First-principles data

Within r2SCAN, Cd2AgGaTe4 (I-42m) is found to have an elastic Debye temperature of 171.8 K.
Within r2SCAN, Ga2V5ZrN2 (Amm2, orthorhombic) is found to have a calculated band gap of 0.00 eV.
Within r2SCAN+rVV10, Ti3S2Te4 (P3m1) (remark: without LO-TO splitting) is found to have a top optical phonon of 336 cm⁻¹.
ordered AlP0.8Sb0.2 (R3m, rhombohedral) was studied in PBEsol, where its density of states within about 0.2 eV of the Fermi level equals 0.060 states/eV per atom, its shear modulus (Hill average) equals 37.58 GPa, its Young's modulus (Hill average) equals 96.84 GPa, its elastic constant C11 equals 129.6 GPa, its elastic constant C12 equals 51.34 GPa and its elastic constant C13 equals 43.45 GPa.
Within r2SCAN, Ga2S2Se (I4_1md, tetragonal) is found to have a shear modulus (Hill average) of 22.31 GPa, a Young's modulus (Hill average) of 54.33 GPa, an elastic constant C11 of 77.42 GPa, an elastic constant C12 of 13.61 GPa, an elastic constant C13 of 14.28 GPa and an elastic constant C33 of 53.23 GPa.
Within PBEsol, ScAlN2 (P4/mmm) (+1.2% biaxial strain in the (001) plane) is found to have a volume of 10.1 Å³ per atom.
Within SevenNet-l3i5 (machine-learned potential), TlLiCs2Cl6 (Fm-3m, cubic) (+0.5% biaxial strain in the (001) plane) is found to have an energy relative to the unstrained cell of 0.089 meV/atom and a mean in-plane stress, positive in tension of 0.096 GPa.
Within LDA, CaO (P6_3/mmc, hexagonal) (+1.5% biaxial strain in the (0001) plane) is found to have a lowest optical phonon at the zone centre (negative if imaginary) of 185.7 cm⁻¹, a mean electronic relative permittivity of 3.942, a long-wavelength refractive index (mean over directions) of 1.985 and a birefringence (extraordinary less ordinary index) of 0.040. As measured, unstrained CaO (NaCl type, Fm-3m) has a refractive index of 1.84 (average over various wavelengths). As measured, unstrained CaO (rock salt, Fm-3m) has an electronic permittivity of 3.4.